Computed values

GGA-PBEsol run on Fe2Ni3Pd [P4/mmm] finished: net magnetic moment = 1.23 μB per atom
r2SCAN meta-GGA run on FeRuRhGe [F-43m] finished: net magnetic moment = 1.15 μB per atom
DFT-LDA run on iron cobalt aluminum carbide FeCo2AlC [P4/mmm, no. 123] finished: net magnetic moment = 0.14 μB per atom
r2SCAN meta-GGA run on Mn-Cu-Pt-Au compound MnCuPtAu [Pmmm, no. 47], on the lattice of MnIrPtAu finished: net magnetic moment = 0.00 μB per atom
HSE06 hybrid DFT run on silver cadmium vanadium telluride Ag2CdVTe4 [I-42m, no. 121], -1% uniaxial strain along [001] finished: net magnetic moment = 0.13 μB per atom
r²SCAN+rVV10 run on Mo-Ag-Ni compound MoAgNi2 [I-4m2, no. 119], on the lattice of MoRuNi2 finished: net magnetic moment = 0.00 μB per atom
MGGAC run on Cr-Rh compound CrRh4 [I4/m, no. 87], +0.5% uniaxial strain along [100] finished: net magnetic moment = 0.35 μB per atom
r2SCAN meta-GGA run on ordered Mn2FeSi2.5Ge0.5 [Imm2, no. 44] finished: net magnetic moment = 0.93 μB per atom
vdW-DF2 run on Mg2Sc2MoWO8 [C2/m], -1.5% uniaxial strain along [010] (remark: not the ground state; doubtful: the run may have ended in a false, metastable or unconverged electronic or spin state) finished: net magnetic moment = 0.01 μB per atom
GGA-PBEsol run on Fe-Ni-Pd compound Fe2NiPd [C2/m, no. 12] finished: net magnetic moment = 1.60 μB per atom
HSE06 hybrid DFT run on TbNbSi [P4/nmm] finished: net magnetic moment = 2.28 μB per atom
GGA-PBEsol run on paramontroseite VO2, +3.6% shear strain between [001] and [100] finished: net magnetic moment = 0.33 μB per atom
r²SCAN+rVV10 run on FePtNi2 [F222] finished: net magnetic moment = 1.25 μB per atom
optB86b-vdW run on Fe2Sr2OS2Cl2 [I4/mmm, no. 139], -1% uniaxial strain along [001] finished: net magnetic moment = 0.89 μB per atom
HSE06 hybrid DFT run on Mn-Ga-Sn compound MnGa2Sn6 [P-62m, no. 189] (remark: not the ground state) finished: net magnetic moment = 0.44 μB per atom
AM05 run on Ti-Zr-V compound TiZr2V [F-43m, no. 216] finished: net magnetic moment = 0.37 μB per atom
WC run on Sr-Ni-Cu compound SrNi2Cu3 [P6/mmm, no. 191], on the lattice of SrNi2Zn3 finished: net magnetic moment = 0.00 μB per atom
r2SCAN meta-GGA run on cerium iridium cobalt oxide CeIrCoO6 [P312, no. 149] finished: net magnetic moment = 0.22 μB per atom
HSE06 hybrid DFT run on Nb-V-Au compound Nb2VAu9 [P-3m1, no. 164] finished: net magnetic moment = 0.78 μB per atom
AM05 run on RuCs2ClBr5 [I4mm, no. 107] finished: net magnetic moment = 0.22 μB per atom
r²SCAN+SOC run on calcium manganese iron nitride Ca4MnFeN4 [Cm, no. 8] (remark: not the ground state) finished: net magnetic moment = 0.50 μB per atom
MGGAC run on Ga2CuIr2VTi2 [P-4m2, no. 115] finished: net magnetic moment = 0.26 μB per atom
v2-sregTM run on hafnium vanadium iodide HfVI6 [P-31m, no. 162] (remark: not the ground state) finished: net magnetic moment = 0.38 μB per atom
SOGGA11 run on iron zinc silicide Fe6ZnSi [P4/mmm, no. 123], on the lattice of Fe6SnSi finished: net magnetic moment = 1.62 μB per atom
WC run on V-Fe-Pd compound V2FePd5 [I4/mmm, no. 139], on the lattice of Co2FePd5 finished: net magnetic moment = 0.46 μB per atom
r2SCAN meta-GGA run on V-Pt compound V5Pt [Cmmm, no. 65], on the lattice of Ta5Pt (remark: doubtful) finished: net magnetic moment = 0.11 μB per atom
GGA-PBEsol run on VPdSb [F-43m], at 2.5 GPa finished: net magnetic moment = 0.67 μB per atom
GGA-PBEsol run on Nb-Ir-Ti-Al compound NbIrTiAl [F-43m, no. 216] (remark: not the ground state) finished: net magnetic moment = 0.52 μB per atom
optB88-vdW run on VMoS3Te [P3m1, no. 156] finished: net magnetic moment = 0.13 μB per atom
r²SCAN+SOC run on lutetium osmium hydride LuOsH6 [R-3m, no. 166] finished: net magnetic moment = 0.10 μB per atom
GGA-PBEsol run on ThCr2Si2-type LaCo2P2 [I4/mmm] finished: net magnetic moment = 0.12 μB per atom [experiment: saturation moment per atom = 0.156 μB (tetragonal, magnetic measurement)]
r²SCAN+rVV10 run on Fe-Co-Ga compound FeCoGa2 [C2/m, no. 12] (remark: doubtful: it relaxed to a cell whose proportions differ from the given one's by over 8%) finished: net magnetic moment = 0.25 μB per atom